Calculated properties

| Compound | Space group | Case | Functional | Remark | Result |
|---|---|---|---|---|---|
| antifluorite Rb2Te | Fm-3m | P substituting for Te, 1 in 8 | PW91 | doubtful: it includes the strain energy of another functional's geometry | ΔE_sub 3.1 eV |
| (010) AlTaO4 surface | C2/c, no. 15 | 10.0-Å-thick slab | RPBE | - | calculated Eg 3.3 eV |
| NiSi | Pmmn | (100) surface, 7.4 Å film | PET-OMat-S (machine-learned potential) | - | specific surface energy 1.6 J/m^2 |
| Pt2GeSi | Pmma, no. 51 | neutral Si-on-Ge antisite, supercell size: 32 atoms | PBE | - | density of states within about 0.4 eV of the Fermi energy 0.181 states/eV per atom |
| BiAs | C2/m | - | PBEsol | - | minimum atomic pair distance r_min 2.635 angstrom |
| Ta2Nb2MoWP6 | Amm2, no. 38 | - | SevenNet-0 (machine-learned potential) | - | mean atomic volume 15 Å^3/atom |
| AlB2-type HfB2 | - | C at the B position, substituted fraction x = 1/16 | PET-OMat-S (machine-learned potential) | - | ΔE_sub 1.8 eV |
| (11-20) ferroelectric LiNbO3 surface | - | 5.2-Å-thick slab | PBE | - | specific surface energy 0.8 J/m^2 |
| Pt10PbSnSi2 | Pmmm | neutral Pt vacancy (site 4 of 4), 28-atom cell, from the pure elements | PBEsol | - | E_f 1.2 eV |
| Pb2SSe | R-3m | (11-20) surface, 8.6 Å film | PBEsol | - | E_vac − E_VBM 4.6 eV |
| (001) CaMgO4 surface | P21/c, no. 14 | 5.2-Å-thick slab | LDA | - | calculated minimum direct band gap 3.194 eV |
| beta-Li2SO4 | P21/c | (100) surface, 8.1 Å film | SCAN | doubtful: it includes the strain energy of another functional's geometry | specific surface energy 0.4 J/m^2 |
| (11-20) InAl2P2As surface | P3m1, no. 156 | 8.0-Å-thick slab | LDA | - | E_vac − E_VBM 5.6 eV |
| (110) K2BrI surface | P4/mmm, no. 123 | 5.9-Å-thick slab | PBE+rVV10L | - | conduction band minimum below the vacuum level 2.0 eV |
| Ga4Se3S | P3m1 | neutral S interstitial, under -2.4% of biaxial strain in the (0001) plane, 32-atom cell | PBE+D3(BJ) | - | displacement d_max of the most displaced host atom 1.658 angstrom |
| Cu2SnS3 | Cc | (010) surface, 5.7 Å film | LDA | doubtful: it includes the strain energy of another functional's geometry | specific surface energy 0.6 J/m^2 |